non-crystalline Ga-Zn oxide of metal composition Ga:Zn = 2:1, Zn atom (bonded to 4 O; 2.44 Å from the defect) at interstitial H (charge -1; as a hydroxyl; nearest metals Ga at 2.4 Å, Zn at 2.4 Å, Zn at 2.5 Å, Ga at 3.0 Å and Ga at 3.4 Å) by HSE06 on r2SCAN geometries (remark: such values missed their lab check; a learned potential made the glass; metals trap two of the electrons; includes a lasting rearrangement of the glass) → nuclear quadrupole coupling constant C_Q of ⁶⁷Zn -19.3 MHz
hexagonal Ge<sub>3</sub>N<sub>4</sub> [P6<sub>3</sub>/m], β-Si<sub>3</sub>N<sub>4</sub> structure, uniaxial tensile stress along [2-1-10] by RPBE → true stress at 15% elongation 28.2 GPa, true stress at 17.5% elongation 30.8 GPa, true stress at 18.8% elongation 31.3 GPa
a-In–Ga–Zn–O with cation ratio In:Ga:Zn = 1:4:1, O atom (bonded to 3 Ga at 1.84 to 2.01 Å), pristine, quenched model 3 by LAK on r2SCAN geometries (remark: such values missed their lab check; a learned potential made the glass; the sign means little, as η is near 1) → nuclear quadrupole coupling constant C_Q of ¹⁷O -3.23 MHz
reaction Cu(P(CH3)3)(acac)* → Cu(P(CH3)3)* + acac* on Al-terminated θ-CuAl2(001) precovered with 21.9 Cu per nm², 1.83 nm² cell, acac: acetylacetonate by harmonic transition-state theory on optB88-vdW//rev-vdW-DF2 (remark: the same calculation in rev-vdW-DF2 missed its lab check on clean surfaces' barriers; the surface itself rearranges; a bond is so stretched that an adsorbate may be little more than its pieces; the layer rearranges into a lower form than its reference; an adsorbed state may be short-lived; it may split as it lands; the saddle has no imaginary mode on a rigid slab; counts from the reactant's rearranged layer; the layer is metastable; may be too fast, as any rise to the separated fragments isn't counted) → 200 °C forward rate constant, log10(k/s⁻¹) 8.3, 300 °C forward rate constant, log10(k/s⁻¹) 9.0, 400 °C forward rate constant, log10(k/s⁻¹) 9.5
one W atom on free-standing monolayer 1H-MoS2 with one S vacancy in the upper face, at 6% biaxial tension by rev-vdW-DF2 on r2SCAN+rVV10 geometries (remark: the same calculation in r2SCAN+rVV10 missed its lab check) → energy relative to an adatom on the pristine sheet at the transition state for passing through 0.41 eV
SnF<sub>4</sub>(001), reaction Sn* + 4 F* + 4 SiH4(g) → Sn vacancy + SnH4(g) + 4 SiH3F(g) at a top Sn atom (originally bonded to 6 F), 1.65 nm² slab cell by r2SCAN+rVV10 (remark: this method missed its lab check on which materials etch) → overall reaction energy, normalised to the number of atoms removed 1.49 eV
amorphous CaMgSi2O6, reaction Ca-O + H2 → Ca-H + H-O of one molecule with one Ca-O bond, at one 2.24 Å bond picked for a low transition state, with the attacked Ca bonded to 5 O, and the leaving O to 1 Si, 1 Mg and 1 Ca at angles of 99° and 107° to the bond, before the molecule comes by r2SCAN+rVV10 (remark: a learned potential made the glass) → Bader charge on Ca at the site of attack 1.61 e, net Bader charge on the departing O -1.60 e
the aqueous reaction H2O + AlCl2(NH2)(H2O) → NH3 + AlCl2(OH)(H2O), undissociated molecules at 1 mol/L in pure water, no explicit solvent by ωB97M-V/SMD//B3LYP-D4 (remark: checked against only a few measurements) → reaction Gibbs energy Δ<sub>r</sub>G at 25 °C 32.7 kJ mol⁻¹, Δ<sub>r</sub>E (electronic) 48.8 kJ mol⁻¹